Calculated properties

FeTaTe2 (P21/c), (100) surface; r2SCAN+rVV10; work function: 4.37 eV
ZrTa₂N (P4/nmm), (001) slab; DFT-r2SCAN; work function: 1.98 eV
La₃Mg₂ (I4/mmm), (105) slab; r2SCAN+rVV10; work function: 3.37 eV
Mg₂IrAl₃ (P6₃/mmc), (101̄0) slab; DFT-r2SCAN; work function: 3.77 eV
Er₃Ni₇Be₂ (R3̄m), (101̄4) slab, nonmagnetic calculation; DFT-r2SCAN; work function: 3.44 eV
Hf₄ZnN₂ (Cmcm), (023) slab; DFT-r2SCAN; work function: 3.52 eV
MgAu₂ (I4/mmm), (103) slab; DFT-r2SCAN; work function: 4.39 eV
Zr₄PtGa (I422), (332) slab; DFT-r2SCAN; work function: 3.94 eV
WC-type vanadium nitride, (112̄2) slab; DFT-PBEsol; work function: 3.38 eV; vs measured: VN (Fm-3m): work function = 3.56 eV
CrFe4 (Fmmm), (117) surface; DFT-r2SCAN; work function: 4.47 eV
Nb₅Si₂As (I4/mcm), (102) slab; r2SCAN+rVV10; work function: 4.17 eV
Tm₂InTe (Cmcm), (010) slab; DFT-r2SCAN; work function: 3.39 eV